compound & symmetry & case & method & remark & result \\
\hline
alpha-Li2O & - & beryllium-for-lithium substitution (BeLi), 1 of 32 replaced & PBEsol+SOC & doubtful: the moment doesn't fit the electron count, so bands are partly filled on this k-mesh & total magnetic moment per cell 0.702 Bohr magnetons; maximum local spin moment 0.007 Bohr magnetons \\
NaTl2AlF6 & No. 225 & zinc-for-thallium substitution (ZnTl), 1 of 8 replaced & PBEsol & - & total magnetic moment per cell 1 Bohr magnetons; maximum local spin moment 0.313 Bohr magnetons \\
CaV2O5 & No. 59 & tungsten-for-vanadium substitution (W_{V}), 1 of 8 replaced & SOGGA11 & doubtful & total magnetic moment per cell 0.044 Bohr magnetons; maximum local spin moment 1.062 Bohr magnetons \\
Al6P4AsSb & No. 6 & neutral arsenic vacancy (VAs), simulation box of 48 atoms & PBEsol & - & total magnetic moment per cell 1 Bohr magnetons; maximum local spin moment 0.127 Bohr magnetons \\
ZrMo2O8 & P-3m1 & As substituting for Mo, 16.7% As & TASK & - & total magnetic moment per cell 0.998 Bohr magnetons; maximum local spin moment 0.551 Bohr magnetons \\
BeAg2SnS4 & No. 82 & vanadium-for-tin substitution, 1 of 4 replaced & PBEsol+U+SOC & - & total magnetic moment per cell 1.002 Bohr magnetons; maximum local spin moment 1.276 Bohr magnetons; largest absolute orbital contribution to an atom's magnetic moment 0.031 Bohr magnetons \\
L12 FePd3 & No. 221 & silver-for-iron substitution (AgFe), 1 of 8 replaced & HSE06 & doubtful & total magnetic moment per cell 33.17 Bohr magnetons \\
In4Ga2PAs5 & No. 5 & titanium-for-indium substitution (TiIn) (next to 3 As and 1 P), 1 of 12 replaced & r²SCAN+rVV10 & - & total magnetic moment per cell 1 Bohr magnetons; maximum local spin moment 0.812 Bohr magnetons \\
ZrSe3 & No. 11 & molybdenum-for-zirconium substitution (MoZr), 1 of 12 replaced & r²SCAN+rVV10 & doubtful: the moment doesn't fit the electron count, so bands are partly filled on this k-mesh & total magnetic moment per cell 1.269 Bohr magnetons; maximum local spin moment 0.910 Bohr magnetons \\
chalcopyrite ZnGeP2 & No. 122 & rhodium-for-germanium substitution (RhGe), 1 of 10 replaced & PBEsol & doubtful & total magnetic moment per cell 0.309 Bohr magnetons; maximum local spin moment 0.084 Bohr magnetons \\
ZnVF5 & No. 15 & oxygen-for-fluorine substitution (O_{F}) (site 1 of 3), 10% O doping & PBEsol & - & total magnetic moment per cell 3 Bohr magnetons; maximum local spin moment 1.208 Bohr magnetons \\
YTl2InBr6 & No. 146 & lead-for-indium substitution (PbIn), 1 of 4 replaced & BEEF-vdW & - & total magnetic moment per cell 1 Bohr magnetons; maximum local spin moment 0.276 Bohr magnetons \\
Ba4NiSbO8 & P2/m & Sr substituting for Ba (site 2 of 2), 1 in 8 & PBEsol & doubtful: it relaxed to a cell whose proportions differ from the given one's by over 8% & total magnetic moment per cell 1.784 Bohr magnetons; maximum local spin moment 0.715 Bohr magnetons \\
CaBi2TiO6 & No. 146 & tin-for-bismuth substitution (SnBi) (3-fold site), 1 of 6 replaced & r²SCAN+rVV10 & - & total magnetic moment per cell 1 Bohr magnetons; maximum local spin moment 0.382 Bohr magnetons \\
zircon GdVO4 & - & yttrium-for-gadolinium substitution (Y_{Gd}), 1 of 6 replaced & PBEsol & - & total magnetic moment per cell 35 Bohr magnetons; maximum local spin moment 6.875 Bohr magnetons \\
ScInGaN3 & No. 9 & neutral indium vacancy (VIn), simulation box of 36 atoms & r2SCAN & - & total magnetic moment per cell 3 Bohr magnetons; maximum local spin moment 0.659 Bohr magnetons \\
Sr2AgO2Br & No. 166 & mercury-for-silver substitution (HgAg), 1 of 4 replaced & mBEEF & - & total magnetic moment per cell 0.999 Bohr magnetons; maximum local spin moment 0.272 Bohr magnetons \\
sigma-Ni2P2O7 & - & neutral nickel vacancy (VNi), simulation box of 44 atoms & PBEsol & not the ground state; doubtful: the moment doesn't fit the electron count, so bands are partly filled on this k-mesh & total magnetic moment per cell 15.31 Bohr magnetons; maximum local spin moment 1.759 Bohr magnetons \\
wurtz-stannite Ag2CdSiS4 & - & niobium-for-cadmium substitution (NbCd), 1 of 4 replaced & r²SCAN+D3(BJ) & - & total magnetic moment per cell 1.073 Bohr magnetons; maximum local spin moment 0.601 Bohr magnetons \\
TiCu8 & No. 139 & manganese-for-copper substitution (MnCu) (next to 10 Cu and 2 Ti), 1 of 24 replaced & r2SCAN & doubtful & total magnetic moment per cell 0.640 Bohr magnetons \\
In3GaSe2S2 & No. 156 & neutral indium vacancy (VIn) (site 5 of 6), simulation box of 48 atoms & LDA & doubtful & total magnetic moment per cell 0.326 Bohr magnetons; maximum local spin moment 0.042 Bohr magnetons \\
AuGaS2 & No. 9 & tin-for-gallium substitution (SnGa), 1 of 8 replaced & TASK & - & total magnetic moment per cell 0.989 Bohr magnetons; maximum local spin moment 0.204 Bohr magnetons \\
La2GeMoO8 & I-4 & neutral La vacancy (site 2 of 2), 24-atom cell & WC & - & total magnetic moment per cell 3 Bohr magnetons; maximum local spin moment 0.599 Bohr magnetons \\
InGaAl3N5 & No. 8 & neutral aluminum vacancy (VAl) (site 2 of 3), simulation box of 30 atoms & r2SCAN & - & total magnetic moment per cell 3 Bohr magnetons; maximum local spin moment 0.584 Bohr magnetons \\
Y2Sc4InN7 & No. 166 & cadmium-for-scandium substitution (CdSc) (site 2 of 2), 1 of 12 replaced & r²SCAN+D3(BJ)-ATM & doubtful & total magnetic moment per cell 0.371 Bohr magnetons; maximum local spin moment 0.037 Bohr magnetons \\
Zr2Co12Si7 & No. 174 & antimony-for-silicon substitution (SbSi) (site 1 of 3), 1 of 14 replaced & r²SCAN+rVV10 & doubtful: the moment doesn't fit the electron count, so bands are partly filled on this k-mesh & total magnetic moment per cell 10.23 Bohr magnetons; maximum local spin moment 1.223 Bohr magnetons \\
CsLaIn2I6 & No. 146 & cadmium-for-indium substitution (CdIn) (site 1 of 2), 12.5% Cd doping & optPBE-vdW & doubtful: the moment doesn't fit the electron count, so bands are partly filled on this k-mesh & total magnetic moment per cell 0.781 Bohr magnetons; maximum local spin moment 0.212 Bohr magnetons \\
SiO2 & No. 148 & gallium-for-silicon substitution (GaSi), 16.7% Ga doping & r²SCAN+D3(BJ) & - & total magnetic moment per cell 1 Bohr magnetons; maximum local spin moment 0.383 Bohr magnetons \\
In3GaAl4N8 & No. 156 & neutral aluminum vacancy (VAl) (site 2 of 4), simulation box of 48 atoms & r2SCAN & doubtful: the moment doesn't fit the electron count, so bands are partly filled on this k-mesh & total magnetic moment per cell 2.87 Bohr magnetons; maximum local spin moment 0.611 Bohr magnetons \\
paratellurite (TeO2) & - & molybdenum-for-tellurium substitution (MoTe), 25% Mo doping & TASK & - & total magnetic moment per cell 2.005 Bohr magnetons; maximum local spin moment 1.767 Bohr magnetons \\
SrAl2Se2Te2 & No. 66 & neutral strontium vacancy (VSr), simulation box of 28 atoms & PBEsol & doubtful: the moment doesn't fit the electron count, so bands are partly filled on this k-mesh & total magnetic moment per cell 0.593 Bohr magnetons; maximum local spin moment 0.073 Bohr magnetons \\
Ba2LuSbO6 & No. 225 & neutral antimony vacancy (VSb), simulation box of 40 atoms & PBEsol & doubtful & total magnetic moment per cell 0.185 Bohr magnetons; maximum local spin moment 0.030 Bohr magnetons \\